Computed values

[MGGAC] (101̄1)-oriented HfAuN surface (R3̄m), thickness t = 12.1 Å (remark: doubtful: the cells may differ in a second way, such as a distortion that only some of them made, so their differences needn't come from the stated change): electron affinity (EA) = 4.35 eV
[rVV10] Sr₃AlO₄H (I4/mcm), neutral Al-site vacancy (VAl), 36-atom host supercell: M_tot per cell = 2.999 Bohr magnetons, maximum spin magnetic moment on a single atom = 0.554 Bohr magnetons
[r2SCAN] (110)-oriented TaVRuAl surface (F4̄3m), thickness t = 6.6 Å: mean NN distance = 2.603 Å, distance between the top and bottom atomic planes of the slab = 4.539 Å, shortest interatomic distance d_min = 2.550 Å
[r2SCAN] Y₃GeTe₂ (C2/m), Cl substituting for Te (ClTe) (site 1 of 3), 1/12 substitution: lattice parameter a = 7.399 Å, unit-cell parameter b = 12.81 Å, c-axis length = 7.490 Å, average bond length at the dopant site (6 nearest neighbors) = 3.056 Å, ΔV/V (per-atom volumes) = -1.196 %
[HSE12] Cs2PbSn2Te4 (C2/m), neutral Sn-on-Te antisite (5-fold site), 27-atom cell: calculated largest gap near EF = 0.471 eV, calculated energy gap between occupied and unoccupied states = 0.471 eV, M_tot per cell = 2 Bohr magnetons, maximum spin magnetic moment on a single atom = 0.519 Bohr magnetons
[r2SCAN] (0001)-oriented Co₂Ga₂Sn surface (P3̄m1), thickness t = 14.6 Å: surface energy σ = 1.62 J m⁻²
[r2SCAN] TaBi6O12 (R-3), neutral Bi interstitial, 38-atom cell, from the pure elements (remark: doubtful: the reference from which the result counts may be unsound): formation energy = 1.40 eV
[r2SCAN+D3(BJ)] Ta2WMoS8 (P3m1), neutral S-on-W antisite, 48-atom cell: mean outward displacement of first-shell atoms from the defect site = 0.066 Å, maximum atomic displacement in the host lattice = 0.138 Å
[r2SCAN] In₂Al₃As₂Sb₃ (Cm), Si substituting for As (SiAs) (next to 1 Al and 3 In), 1/6 substitution: lattice parameter a = 7.537 Å, unit-cell parameter b = 4.355 Å, c-axis length = 17.84 Å, average bond length at the dopant site (4 nearest neighbors) = 2.542 Å, ΔV/V (per-atom volumes) = -0.135 %
[HSE06] WSeTe (Pmmn): calculated largest gap near EF = 1.292 eV, calculated energy gap between occupied and unoccupied states = 1.292 eV
[r2SCAN] (112̄0)-oriented LaSc₂NO₂ surface (P3̄m1), thickness t = 8.0 Å: electron work function = 2.53 eV
[HSE06] Ga2Se2Te (I41md), Cd substituting for Ga, 1 in 12: calculated largest gap near EF = 2.365 eV, calculated energy gap between occupied and unoccupied states = 0.000 eV
[HSE06] RbInP (C2/m), neutral In vacancy, 36-atom cell, from the pure elements (remark: doubtful: it includes the strain energy of another functional's geometry): formation energy = 2.92 eV
[HSE12s] SnMoSe4 (Cm): electronic density of states near the Fermi level (within about 0.4 eV) = 0.378 states/eV per atom
[r2SCAN+D4] (112̄0)-oriented GaAlAsSb surface (R3m), thickness t = 4.2 Å: surface energy σ = 0.60 J m⁻²
[r2SCAN] (100)-oriented Zr₄PtCu surface (I422), thickness t = 13.3 Å: electron work function = 3.23 eV
[PET-OMat-S (machine-learned potential)] ZnMn₂Te₄ (I4₁/amd), Cd substituting for Zn (CdZn), 1/4 substitution: substitutional energy = 0.14 eV
[SOGGA] (001)-oriented SrIrSi surface (P2₁3), thickness t = 6.4 Å: electron work function = 3.37 eV
[SOGGA] (110)-oriented Cu₂HfS₃ surface (C2/m), thickness t = 10.8 Å (remark: doubtful: it includes the strain energy of another functional's geometry): surface energy σ = 0.67 J m⁻²
[PBEsol] MgSiPAs (Cc) (remark: without LO-TO splitting): top zone-centre optical mode = 471 1/cm
[HSE06] SiSbSe₃, neutral Sb-site vacancy (VSb) in a sheet, 30-atom host supercell: electron work function = 6.22 eV
[PBEsol] Ca₂AgAu₃Ge₂S₄Se₄ (P2) (remark: doubtful: it relaxed to a cell whose proportions differ from the given one's by over 8%): ΔHf = -0.61 eV per atom
[r2SCAN+D3(BJ)-ATM] MgRuAs (Pnma), neutral As interstitial, 24-atom cell: electronic density of states near the Fermi level (within about 0.4 eV) = 0.349 states/eV per atom
[HSE06] (100)-oriented MoIr₂Co surface (I4/mmm), thickness t = 7.6 Å: total magnetic moment per atom = 0.62 Bohr magnetons per atom